| formula | space group | system | method | remark | largest atomic shift in the host crystal [Å] |
|---|---|---|---|---|---|
| fluorite-type CoSi2 | Fm-3m | neutral N interstitial, 48-atom cell | GGA-PBEsol | doubtful: a reported test of magnetic order or of stability may not show what is said of it | 1.490 |
| Na3Cr3GeO8 | P2/m, no. 10 | neutral interstitial H atom, calculated in a cell of 30 atoms | GGA-PBEsol | - | 0.520 |
| HfZr3O8 | Pmm2, no. 25 | neutral O vacancy (site 4 of 6), calculated in a cell of 24 atoms | GGA-PBE | - | 0.097 |
| Zn4SSe2Te | P3m1, no. 156 | neutral native Se interstitial, calculated in a cell of 32 atoms | GGA-PBE | - | 1.045 |
| 4H-germanium | - | neutral interstitial H atom, calculated in a cell of 72 atoms | GGA-PBEsol | - | 0.446 |
| hexagonal close-packed osmium | - | neutral interstitial H atom, 36-atom simulation cell, +1.5% equibiaxial strain parallel to (0001) | GGA-PBEsol | - | 0.039 |
| PbSnSe2 | R-3m, no. 166 | neutral native Se interstitial, calculated in a cell of 28 atoms | LDA | - | 1.260 |
| beta-molybdenum diboride | R-3m, no. 166 | neutral interstitial H atom, calculated in a cell of 24 atoms | r²SCAN | - | 0.071 |